First-principles data

Crystal; Case; Theory; Remark; Result
TiF3-NHTi(OH)3 + OH⁻ reaction in water (Ti–N cleavage, cluster model of an oxidized Ti nitride surface); 3 extra explicit H2O, [etchant] = 1 M, hydrolysis pathway; PBE0-D3(BJ)/SMD//B3LYP-D4; "this method missed its lab check; no saddle was found, so a constrained structure stands in for it; includes the metal's uptake of water; the metal may hold too few waters; forms with a further bridge, which can be much lower, were left out"; relative Gibbs free energy of the Ti–N cleavage TS at 25 °C (separated reactants = 0) -102.1 kJ/mol
Zr-O bond scission by aqueous OH⁻ in Zr(OSiH3)2(OH)-OSiH3 (a model cluster for Zr silicate); 3 extra explicit H2O, [etchant] = 1 M, hydrolysis pathway; ωB97M-V/SMD//B3LYP-D4; "this method missed its lab check; the vibrations don't confirm a saddle; includes the metal's uptake of water; the metal may hold too few waters; forms with a further bridge, which can be much lower, were left out"; relative Gibbs free energy of the Zr–O cleavage TS at 25 °C (separated reactants = 0) -15.1 kJ/mol
aqueous germanium–hydrogen bond oxidation in the Ge(SiH3)3–H cluster model of SiGe with H2SO5 as the oxidant; one-step oxidation by 1 molar preassociated etchant with 3 added explicit waters; ωB97M-V/SMD//B3LYP-D4; "this method missed its lab check; probably too high, as this functional overestimates saddles with a long O-O bond"; transition-state free energy at 25 °C referenced to infinitely separated reactants (Ge–O and H–O bonds formed, Ge–H and O–O bonds broken, 2 H transferred) 125.6 kJ/mol
Ge–Si bond cleavage in GeH2(SiH3)-SiH3 (a cluster model of SiGe) by F⁻ in aqueous solution; no additional explicit H2O molecules, 1 mol/L etchant, direct route without an adduct; LC-ωPBE-D3(BJ)/SMD//B3LYP-D4; "this method missed its lab check; no saddle was found, so a constrained structure stands in for it; with so few waters the separated reactants lie too high, so the etchant seems too reactive"; Gibbs free energy of the transition state (Ge–F formation, Ge–Si cleavage) relative to the separated reactants at 25 °C 120.0 kJ/mol
the aqueous oxidation of the Ge-Ge bond of Ge(GeH3)2(OH)-GeH3 (a cluster model of germanium) by peracetic acid; 3 further explicit waters, etchant at 1 mol/L, one-step oxidation; LC-ωPBE-D3(BJ)/SMD//B3LYP-D4; this method missed its lab check; ΔG_TS relative to separated reactants, 2 Ge-O bond formations, Ge-Ge scission, O-O scission and H transfer, 25 °C 140.2 kJ/mol
reaction of water with Si(SiH3)3-Br (a cluster model for silicon previously etched with a halogen) that breaks the Si-Br bond in aqueous solution; no additional explicit H2O molecules, 1 mol/L etchant, direct route without an adduct; r2SCAN-D4/SMD//B3LYP-D4; "this method missed its lab check; no saddle was found, so a constrained structure stands in for it"; Gibbs free energy of the transition state (Si–O formation, Si–Br cleavage) relative to the separated reactants at 25 °C 110.9 kJ/mol
the aqueous cleavage of the Sn-O bond of Sn(OH)3-OSn(OH)3 (a cluster model of SnO2) by acid hydrolysis with H3O⁺; 2 further explicit waters, etchant at 1 mol/L, hydrolysis; r2SCAN-D4/SMD//B3LYP-D4; "this method missed its lab check; in ωB97M-V/SMD it lies below a neighboring minimum, so is no barrier from that side; includes the metal's uptake of water; the metal may hold too few waters; forms with a further bridge, which can be much lower, were left out"; relative Gibbs free energy of the Sn–O cleavage TS at 25 °C (separated reactants = 0) -41.7 kJ/mol
aqueous oxidation of the Ge-H bond of GeH2(GeH3)-H (a cluster model of germanium) by H2O2 with F⁻; one-step oxidation by 1 molar preassociated etchant with 3 added explicit waters; ωB97M-V/C-PCM//B3LYP-D4; "this method missed its lab check; probably too high, as this functional overestimates saddles with a long O-O bond"; ΔG‡ relative to separated reactants for Ge-O bond formation, H-O bond formation, Ge-H bond breaking, O-O bond breaking and H transfer, 25 °C 177.3 kJ/mol